Computed values

Formula	Space group	Functional	Result
Tl2CuF4	I4/mmm, #139	r2SCAN+rVV10	ΔE_f -1.91 eV per atom
KV(BO3)2	R-3, #148	r2SCAN+rVV10	net spin moment 0.00 Bohr magnetons per atom